Relaxed structures from a DFT study of the etch step (*Ge)GeHF2 + HF(g) + H2O(g) → *GeH + GeHF3(g) + H2O(g) (HF breaking the last Ge-Ge back bond, with H2O as the proton's relay) on Ge(111), with one H on each top Ge atom

They can include metastable forms, forms that only their symmetry keeps from distorting, and reference structures, such as a clean host or a free molecule. Many lattices were held, and may come from another functional. Learned potentials proposed many of the starting structures, and made any amorphous part.

A slab (3 F, 55 Ge, 21 H and 1 O atoms), relaxed in r2SCAN+rVV10 with the first 27 atoms held:
80
Lattice="11.9997 0 0 -5.9999 10.3921 0 0 0 27.5" pbc="T T F"
H 0 0 6
H 4 0 6
H 8 0 6
H -2 3.464 6
H 2 3.464 6
H 6 3.464 6
H -4 6.928 6
H 0 6.928 6
H 4 6.928 6
Ge 0 0 7.541
Ge 4 0 7.541
Ge 8 0 7.541
Ge -2 3.464 7.541
Ge 2 3.464 7.541
Ge 6 3.464 7.541
Ge -4 6.928 7.541
Ge 0 6.928 7.541
Ge 4 6.928 7.541
Ge 0 2.309 8.358
Ge 4 2.309 8.358
Ge 8 2.309 8.358
Ge -2 5.773 8.358
Ge 2 5.773 8.358
Ge 6 5.773 8.358
Ge -4 9.237 8.358
Ge 0 9.237 8.358
Ge 4 9.237 8.358
Ge -0.001 2.306 10.793
Ge 4 2.306 10.794
Ge 7.999 2.315 10.797
Ge -2.008 5.768 10.794
Ge 2.003 5.775 10.802
Ge 6.004 5.767 10.8
Ge -4.004 9.24 10.786
Ge 0.008 9.235 10.791
Ge 3.993 9.234 10.801
Ge 1.999 1.153 11.613
Ge 6.002 1.151 11.605
Ge 9.998 1.154 11.611
Ge -0.001 4.616 11.601
Ge 4.002 4.612 11.618
Ge 8 4.616 11.647
Ge -2 8.086 11.576
Ge 2 8.079 11.647
Ge 6.001 8.08 11.606
Ge 6.001 1.156 14.043
Ge -0.005 4.615 14.041
Ge -2.018 8.093 13.996
Ge 6.019 8.081 14.05
Ge 2.001 1.152 14.058
Ge 9.994 1.151 14.055
Ge 4.014 4.599 14.066
Ge 7.996 4.621 14.1
Ge 1.979 8.089 14.107
Ge -1.994 3.458 14.85
Ge 1.995 3.466 14.84
Ge -0.046 6.928 14.811
Ge 4.003 6.926 14.812
Ge -1.992 10.384 14.824
Ge 5.997 10.391 14.838
Ge 7.995 0.013 14.865
Ge 6.006 3.445 14.877
Ge -3.977 6.939 14.855
H 7.999 0.038 16.411
H 5.987 3.378 16.417
H -1.954 3.455 16.403
H 1.978 3.452 16.393
H -0.168 6.931 16.352
H -3.875 7.018 16.39
H -1.985 10.353 16.374
H 5.998 10.38 16.39
F 5.987 5.945 17.141
Ge 4.389 6.702 17.195
F 2.052 7.658 17.528
H 0.335 5.231 17.843
F 3.536 5.285 17.844
H 1.516 6.912 17.896
H 1.81 5.139 18.316
H 4.53 7.704 18.337
O 0.98 5.64 18.432

A slab (3 F, 55 Ge, 21 H and 1 O atoms), relaxed in r2SCAN+rVV10 with the first 27 atoms held:
80
Lattice="11.9997 0 0 -5.9999 10.3921 0 0 0 27.5" pbc="T T F"
H 0 0 6
H 4 0 6
H 8 0 6
H -2 3.464 6
H 2 3.464 6
H 6 3.464 6
H -4 6.928 6
H 0 6.928 6
H 4 6.928 6
Ge 0 0 7.541
Ge 4 0 7.541
Ge 8 0 7.541
Ge -2 3.464 7.541
Ge 2 3.464 7.541
Ge 6 3.464 7.541
Ge -4 6.928 7.541
Ge 0 6.928 7.541
Ge 4 6.928 7.541
Ge 0 2.309 8.358
Ge 4 2.309 8.358
Ge 8 2.309 8.358
Ge -2 5.773 8.358
Ge 2 5.773 8.358
Ge 6 5.773 8.358
Ge -4 9.237 8.358
Ge 0 9.237 8.358
Ge 4 9.237 8.358
Ge 0 2.311 10.794
Ge 4 2.315 10.794
Ge 8 2.313 10.794
Ge -2.001 5.765 10.799
Ge 2.003 5.766 10.8
Ge 5.999 5.775 10.806
Ge -4.004 9.235 10.792
Ge 0 9.235 10.786
Ge 4.008 9.235 10.798
Ge 2.003 1.153 11.6
Ge 6 1.15 11.595
Ge 10 1.155 11.607
Ge 0.003 4.617 11.629
Ge 4.004 4.619 11.642
Ge 7.998 4.617 11.634
Ge -2 8.08 11.593
Ge 2.002 8.08 11.599
Ge 6.005 8.081 11.641
Ge 5.999 1.145 14.03
Ge 2.001 1.158 14.035
Ge 10.003 1.156 14.047
Ge -2.001 8.085 14.029
Ge 2.006 8.084 14.038
Ge 0.009 4.607 14.078
Ge 4 4.611 14.096
Ge 7.997 4.609 14.084
Ge 6.002 8.089 14.095
Ge 0.007 0.018 14.843
Ge -3.982 6.927 14.843
Ge 0 6.933 14.813
Ge 3.995 6.931 14.848
Ge -2.001 10.389 14.82
Ge 2.002 10.391 14.825
Ge 2.005 3.446 14.869
Ge 6.002 3.434 14.853
Ge -1.996 3.457 14.853
H 0.015 0.083 16.388
H 6.011 3.333 16.394
H 1.999 3.39 16.41
H 10.012 3.439 16.404
H -3.891 6.953 16.394
H -0.038 6.99 16.37
H 3.943 6.986 16.387
H -1.997 10.378 16.372
H 1.995 10.384 16.377
F 6.02 5.582 17.491
H 1.384 6.266 17.473
F 5.993 8.331 17.782
O 1.948 5.603 17.888
H 2.648 6.109 18.316
Ge 5.933 6.851 18.632
F 4.337 6.769 19.268
H 6.976 6.746 19.713

A slab (3 F, 55 Ge, 21 H and 1 O atoms), relaxed in r2SCAN+rVV10 with the first 27 atoms held:
80
Lattice="11.9997 0 0 -5.9999 10.3921 0 0 0 27.5" pbc="T T F"
H 0 0 6
H 4 0 6
H 8 0 6
H -2 3.464 6
H 2 3.464 6
H 6 3.464 6
H -4 6.928 6
H 0 6.928 6
H 4 6.928 6
Ge 0 0 7.541
Ge 4 0 7.541
Ge 8 0 7.541
Ge -2 3.464 7.541
Ge 2 3.464 7.541
Ge 6 3.464 7.541
Ge -4 6.928 7.541
Ge 0 6.928 7.541
Ge 4 6.928 7.541
Ge 0 2.309 8.358
Ge 4 2.309 8.358
Ge 8 2.309 8.358
Ge -2 5.773 8.358
Ge 2 5.773 8.358
Ge 6 5.773 8.358
Ge -4 9.237 8.358
Ge 0 9.237 8.358
Ge 4 9.237 8.358
Ge -0.001 2.303 10.791
Ge 4 2.307 10.794
Ge 7.999 2.312 10.796
Ge -2.006 5.767 10.794
Ge 2.001 5.775 10.8
Ge 6.006 5.767 10.798
Ge -3.999 9.241 10.788
Ge 0.01 9.232 10.792
Ge 3.994 9.231 10.8
Ge 6.002 1.149 11.602
Ge 2.001 1.155 11.615
Ge 9.999 1.151 11.609
Ge 0 4.612 11.599
Ge 4.002 4.615 11.615
Ge 8.001 4.615 11.642
Ge -1.997 8.083 11.584
Ge 2.002 8.077 11.649
Ge 6.005 8.08 11.602
Ge 6.003 1.159 14.037
Ge 9.998 1.152 14.05
Ge -0.002 4.613 14.037
Ge -2.007 8.092 14.01
Ge 6.028 8.087 14.044
Ge 2.008 1.156 14.059
Ge 4.012 4.603 14.063
Ge 7.997 4.622 14.094
Ge 1.982 8.098 14.111
Ge 0.003 0.003 14.838
Ge -1.991 3.459 14.841
Ge 1.997 3.469 14.844
Ge -0.032 6.92 14.819
Ge 4.011 6.933 14.804
Ge -1.986 10.387 14.828
Ge 7.997 0.023 14.862
Ge 6.006 3.448 14.87
Ge -3.974 6.939 14.854
H 7.998 0.067 16.406
H 5.991 3.37 16.41
H -1.956 3.452 16.393
H 1.982 3.464 16.395
H -0.135 6.898 16.363
H -3.897 7.009 16.393
H -1.979 10.364 16.378
H 6 10.381 16.39
F 5.946 5.878 17.176
Ge 4.402 6.734 17.185
F 2.071 7.924 17.48
F 3.436 5.42 17.887
H 1.548 7.259 17.983
H 0.255 5.675 18.289
H 4.591 7.769 18.289
H 1.773 5.508 18.562
O 1.004 6.083 18.736

A slab (3 F, 55 Ge, 21 H and 1 O atoms), relaxed in r2SCAN+rVV10 with the first 27 atoms held:
80
Lattice="11.9997 0 0 -5.9999 10.3921 0 0 0 27.5" pbc="T T F"
H 0 0 6
H 4 0 6
H 8 0 6
H -2 3.464 6
H 2 3.464 6
H 6 3.464 6
H -4 6.928 6
H 0 6.928 6
H 4 6.928 6
Ge 0 0 7.541
Ge 4 0 7.541
Ge 8 0 7.541
Ge -2 3.464 7.541
Ge 2 3.464 7.541
Ge 6 3.464 7.541
Ge -4 6.928 7.541
Ge 0 6.928 7.541
Ge 4 6.928 7.541
Ge 0 2.309 8.358
Ge 4 2.309 8.358
Ge 8 2.309 8.358
Ge -2 5.773 8.358
Ge 2 5.773 8.358
Ge 6 5.773 8.358
Ge -4 9.237 8.358
Ge 0 9.237 8.358
Ge 4 9.237 8.358
Ge -0.007 2.307 10.799
Ge 4.003 2.307 10.791
Ge 8.008 2.306 10.8
Ge -2.001 5.773 10.794
Ge 1.999 5.773 10.793
Ge 6.001 5.771 10.791
Ge -3.996 9.237 10.79
Ge -0.004 9.241 10.791
Ge 4 9.249 10.799
Ge 2.001 1.154 11.6
Ge 6.004 1.155 11.612
Ge 0.002 4.618 11.612
Ge 4.001 4.616 11.606
Ge 8 4.617 11.612
Ge -1.997 8.081 11.614
Ge 1.998 8.085 11.596
Ge 6.002 8.082 11.595
Ge 10.002 1.156 11.659
Ge 2.01 1.147 14.037
Ge 1.975 8.103 14.034
Ge 6.028 8.092 14.034
Ge 6.005 1.157 14.052
Ge 10.004 1.154 14.121
Ge -0.006 4.62 14.056
Ge 4.014 4.607 14.051
Ge 7.998 4.618 14.054
Ge -2 8.08 14.057
Ge 2.003 3.459 14.815
Ge 3.998 6.947 14.758
Ge -1.991 10.391 14.837
Ge 7.993 0 14.869
Ge -2.003 3.478 14.861
Ge 6.01 3.459 14.861
Ge -3.995 6.92 14.854
Ge 0.001 6.925 14.851
Ge -5.976 10.386 14.851
H 3.999 0.004 16.387
H 2.04 3.438 16.372
H 6.005 3.448 16.405
H -2.007 3.558 16.404
H 0.015 6.935 16.399
H 7.996 6.932 16.401
H -5.889 10.326 16.394
H 1.942 10.339 16.412
Ge 3.981 6.864 17.174
F 10.051 1.106 17.54
H 0.794 2.628 17.502
F 2.63 5.84 17.629
F 5.354 5.896 17.658
H 10.831 1.604 17.785
H 3.94 8.046 18.146
O 0.141 2.434 18.19
H -0.027 3.282 18.617

A slab (3 F, 55 Ge, 21 H and 1 O atoms), relaxed in r2SCAN+rVV10 with the first 27 atoms held:
80
Lattice="11.9997 0 0 -5.9999 10.3921 0 0 0 27.5" pbc="T T F"
H 0 0 6
H 4 0 6
H 8 0 6
H -2 3.464 6
H 2 3.464 6
H 6 3.464 6
H -4 6.928 6
H 0 6.928 6
H 4 6.928 6
Ge 0 0 7.541
Ge 4 0 7.541
Ge 8 0 7.541
Ge -2 3.464 7.541
Ge 2 3.464 7.541
Ge 6 3.464 7.541
Ge -4 6.928 7.541
Ge 0 6.928 7.541
Ge 4 6.928 7.541
Ge 0 2.309 8.358
Ge 4 2.309 8.358
Ge 8 2.309 8.358
Ge -2 5.773 8.358
Ge 2 5.773 8.358
Ge 6 5.773 8.358
Ge -4 9.237 8.358
Ge 0 9.237 8.358
Ge 4 9.237 8.358
Ge -0.003 2.31 10.795
Ge 4.004 2.317 10.781
Ge 8.003 2.305 10.795
Ge -2 5.771 10.793
Ge 2.002 5.779 10.801
Ge 5.998 5.777 10.798
Ge -3.999 9.238 10.792
Ge 0.005 9.232 10.796
Ge 3.998 9.235 10.805
Ge 10.003 1.15 11.633
Ge 2.01 1.161 11.584
Ge 5.996 1.154 11.592
Ge 0.002 4.619 11.613
Ge 4.001 4.618 11.618
Ge 7.999 4.616 11.605
Ge -1.999 8.081 11.607
Ge 2.003 8.083 11.646
Ge 6.003 8.085 11.627
Ge 2.018 1.167 14.01
Ge 5.991 1.165 14.021
Ge 7.987 4.617 14.047
Ge -1.99 8.084 14.048
Ge 9.999 1.136 14.087
Ge 0.014 4.621 14.057
Ge 4.001 4.616 14.064
Ge 1.992 8.089 14.104
Ge 6.017 8.09 14.079
Ge 0.045 0.017 14.834
Ge 4.002 0.006 14.821
Ge -1.999 3.467 14.811
Ge 6 3.457 14.85
Ge -3.982 6.923 14.844
Ge 4.013 6.928 14.845
Ge 7.965 0.017 14.856
Ge 2.005 3.454 14.85
Ge -0.008 6.921 14.867
H 4 0.02 16.371
H 0.185 0.072 16.373
H 7.854 0.09 16.395
H 1.98 3.413 16.394
H 6.035 3.427 16.394
H -2.009 3.484 16.378
H -3.979 6.909 16.396
H -0.039 6.912 16.411
F 4.026 9.262 17.015
Ge 3.943 6.66 17.26
H 9.841 1.843 17.37
H 4.005 10.142 17.435
F 3.959 4.909 17.473
F 2.332 7.021 17.821
O 10.026 1.152 18.025
H 4.932 7.141 18.317
H 10.896 1.371 18.379

A slab (3 F, 55 Ge, 21 H and 1 O atoms), relaxed in r2SCAN+rVV10 with the first 27 atoms held:
80
Lattice="11.9997 0 0 -5.9999 10.3921 0 0 0 27.5" pbc="T T F"
H 0 0 6
H 4 0 6
H 8 0 6
H -2 3.464 6
H 2 3.464 6
H 6 3.464 6
H -4 6.928 6
H 0 6.928 6
H 4 6.928 6
Ge 0 0 7.541
Ge 4 0 7.541
Ge 8 0 7.541
Ge -2 3.464 7.541
Ge 2 3.464 7.541
Ge 6 3.464 7.541
Ge -4 6.928 7.541
Ge 0 6.928 7.541
Ge 4 6.928 7.541
Ge 0 2.309 8.358
Ge 4 2.309 8.358
Ge 8 2.309 8.358
Ge -2 5.773 8.358
Ge 2 5.773 8.358
Ge 6 5.773 8.358
Ge -4 9.237 8.358
Ge 0 9.237 8.358
Ge 4 9.237 8.358
Ge -0.003 2.308 10.796
Ge 3.999 2.31 10.783
Ge 8.008 2.305 10.794
Ge -1.996 5.771 10.792
Ge 2.003 5.776 10.8
Ge 6 5.774 10.797
Ge -4 9.236 10.793
Ge 0.006 9.231 10.795
Ge 4 9.239 10.804
Ge 2.004 1.155 11.598
Ge 5.999 1.153 11.585
Ge 10.004 1.152 11.641
Ge 0.004 4.617 11.614
Ge 4.002 4.613 11.611
Ge 8.004 4.616 11.604
Ge -1.997 8.08 11.606
Ge 2.006 8.081 11.64
Ge 6.002 8.083 11.623
Ge 2.005 1.161 14.03
Ge 5.994 1.156 14.014
Ge 8.003 4.609 14.043
Ge -1.993 8.082 14.048
Ge 10.011 1.153 14.095
Ge 0.009 4.614 14.056
Ge 4.003 4.598 14.054
Ge 1.992 8.09 14.099
Ge 6.023 8.1 14.074
Ge 4.003 0.003 14.82
Ge 7.981 0.023 14.839
Ge 6.011 3.449 14.832
Ge -1.995 3.471 14.848
Ge -3.985 6.914 14.838
Ge 4.018 6.919 14.816
Ge 0.03 0.015 14.867
Ge 2.002 3.455 14.852
Ge -0.006 6.918 14.858
H 0.131 0.049 16.405
H 4.02 0 16.371
H 7.861 0.092 16.381
H 1.991 3.433 16.396
H 6.033 3.42 16.377
H -1.996 3.491 16.398
H -3.979 6.904 16.39
H -0.025 6.913 16.407
Ge 4.061 6.647 17.231
F 4.03 9.255 17.164
F 4.021 4.904 17.471
F 2.47 7.004 17.944
H 3.359 9.462 17.861
H 5.095 7.103 18.258
H 1.549 9.982 18.711
H 2.073 8.522 18.776
O 2.326 9.454 18.922
